vanadium disulfide, ultrathin sheet by GGA-PBE (remark: without LO-TO splitting) → top optical phonon 430 cm⁻¹
tetragonal TiMoCoAl5 (P4/mmm, #123) by GGA-PBE → bulk modulus 135 GPa